{"compound": "Pd2AuIn", "space_group": "P4/mmm", "system": "Ni substituting for Au, 1 in 8", "method": "DFT (PBEsol)", "substitution energy E_sub [eV]": 0.69}
{"compound": "(110) Sc2AsSb surface", "space_group": "P4/mmm", "system": "11.2 Å slab", "method": "WC", "density of states N(E) averaged over approximately EF ± 0.2 eV [states/eV per atom]": 0.101}
{"compound": "Ti5RhSb2", "space_group": "I4/mcm", "system": "(101) surface, 6.9 Å film", "method": "DFT (r2SCAN)", "work function [eV]": 3.82}
{"compound": "Ti2PdCu2Zn2", "space_group": "R-3m", "system": "(10-11) surface, 10.8 Å film", "method": "DFT (r2SCAN)", "remark": "doubtful", "surface formation energy [J/m2]": 2.14}
{"compound": "Cu3AsS4", "space_group": "P-43m", "system": "V substituting for As, 1 in 4", "method": "TM", "remark": "doubtful: it includes the strain energy of another functional's geometry", "substitution energy E_sub [eV]": -2.22}
{"compound": "La4H3FCl8", "space_group": "Imm2", "method": "SevenNet-0+D3(BJ) (machine-learned potential)", "remark": "doubtful: it relaxed to a cell whose proportions differ from the given one's by over 8%", "cell volume per atom [Å³ per atom]": 21.5}
{"compound": "Ca2GdO3", "space_group": "C2/m", "system": "Ta dopant on a Ca site, site fraction 1/8", "method": "hybrid DFT (HSE06)", "remark": "doubtful", "substitution energy E_sub [eV]": 3.88}
{"compound": "CuAgB2Se4", "space_group": "I-4", "method": "DFT (r2SCAN)", "cell volume per atom [Å³ per atom]": 18.1}
{"compound": "Nb3ReSe8", "space_group": "Cm", "system": "2D sheet, 1-layer", "method": "HSE06+D3(BJ)", "theoretical electronic band gap [eV]": 0.57}
{"compound": "(101) Y2ScCu3 surface", "space_group": "P4/mmm", "system": "6.4 Å slab", "method": "hybrid DFT (HSE06)", "work function [eV]": 3.32}
{"compound": "B2 IrAl", "system": "Pt dopant on an Al site, site fraction 1/16", "method": "DFT (r2SCAN)", "density of states N(E) averaged over approximately EF ± 0.4 eV [states/eV per atom]": 0.240}
{"compound": "Ca2PtPd3Ga4", "space_group": "C222", "system": "Cd dopant on a Ga site (site 2 of 3), site fraction 1/12", "method": "DFT (LDA)", "density of states N(E) averaged over approximately EF ± 0.4 eV [states/eV per atom]": 0.446}
{"compound": "Ti2Ni2CuAl5", "space_group": "P4/mbm", "system": "(100) surface, 17.4 Å film", "method": "HSE12", "density of states N(E) averaged over approximately EF ± 0.2 eV [states/eV per atom]": 0.253}
{"compound": "In8TeSeS2", "space_group": "Cm", "method": "DFT (r2SCAN)", "enthalpy of formation [eV atom⁻¹]": -0.36}
{"compound": "RhPt4", "space_group": "R-3m", "system": "Ir dopant on a Pt site (next to 12 Pt), site fraction 1/28", "method": "DFT (PBEsol)", "substitution energy E_sub [eV]": 0.29}
{"compound": "AuCu3", "space_group": "I4/mmm", "system": "Cd substituting for Cu (site 1 of 2), 1 in 24", "method": "DFT (r2SCAN)", "substitution energy E_sub [eV]": 0.18}
{"compound": "chalcopyrite AgAlTe2", "system": "Hg dopant on an Ag site, site fraction 1/8", "method": "revTPSS", "remark": "doubtful", "total spin magnetic moment of the cell [μB]": 0.500, "maximum atom-resolved spin moment [μB]": 0.125}
{"compound": "IrPTe", "space_group": "Pca21", "system": "S dopant on a P site, site fraction 1/8", "method": "DFT (PBEsol)", "substitution energy E_sub [eV]": 0.91}
{"compound": "Nb5Fe", "space_group": "Cmmm", "method": "MEAM (force field)", "G_VRH [GPa]": 40.32, "Young's modulus E in the Hill approximation [GPa]": 112.3, "νH": 0.393, "isotropic aggregate VP [km s⁻¹]": 5.162, "shear sound speed (polycrystalline) [km s⁻¹]": 2.169, "ΘD (elastic) [K]": 285.1}
{"compound": "Hf2FeIr", "space_group": "P4/mmm", "system": "neutral Fe-on-Ir antisite, 32-atom cell", "method": "r2SCAN+rVV10", "remark": "doubtful", "total spin magnetic moment of the cell [μB]": 7.312}
{"compound": "Sr2FeAs2O6", "space_group": "C2/m", "method": "DFT (PBEsol)", "maximum atom-resolved spin moment [μB]": 3.386}
{"compound": "GeSi8C", "space_group": "Imm2", "system": "As dopant on a Si site (site 5 of 8), site fraction 1/40", "method": "OFR2", "density of states N(E) averaged over approximately EF ± 0.4 eV [states/eV per atom]": 0.135}
{"compound": "YMnPdSi2", "space_group": "I-4m2", "system": "(100) surface, 6.0 Å film", "method": "DFT (r2SCAN)", "work function [eV]": 4.27}
{"compound": "Sc2Cu4Ga3Al", "space_group": "P-4m2", "method": "hybrid DFT (HSE06)", "density of states N(E) averaged over approximately EF ± 0.4 eV [states/eV per atom]": 0.415}
{"compound": "(11-20) Zr4ZnGaC2 surface", "space_group": "P-6m2", "system": "4.9 Å slab", "method": "EV93", "work function [eV]": 2.85}
{"compound": "In3GaBi4", "space_group": "P-43m", "system": "Ge dopant on a Ga site, site fraction 1/4", "method": "hybrid DFT (HSE06)", "density of states N(E) averaged over approximately EF ± 0.4 eV [states/eV per atom]": 0.375}
{"compound": "UGeO4", "space_group": "I41/a", "method": "PBEsol+U", "maximum atom-resolved spin moment [μB]": 2.040}
{"compound": "LiLuC2O6", "space_group": "R-3", "system": "Cd dopant on a Lu site, site fraction 1/4", "method": "LDA+U", "total spin magnetic moment of the cell [μB]": 0.999, "maximum atom-resolved spin moment [μB]": 0.065}
{"compound": "V8Co", "space_group": "I4/mmm", "method": "EV93", "density of states N(E) averaged over approximately EF ± 0.4 eV [states/eV per atom]": 1.220}
{"compound": "Ta2BSe2", "space_group": "R-3m", "system": "2D sheet, thickness of 3 layers", "method": "r2SCAN+D3(BJ)", "remark": "doubtful", "energy of cleavage [J/m2]": 0.57}
{"compound": "Al4N2PAs", "space_group": "R3m", "system": "Ge dopant on an Al site (site 4 of 4), site fraction 1/16", "method": "DFT (r2SCAN)", "density of states N(E) averaged over approximately EF ± 0.4 eV [states/eV per atom]": 0.134}
{"compound": "(10-10) Pd5AgSn3 surface", "space_group": "P63/mcm", "system": "13.7 Å slab", "method": "DFT (PBEsol)", "theoretical electronic band gap [eV]": 0.00}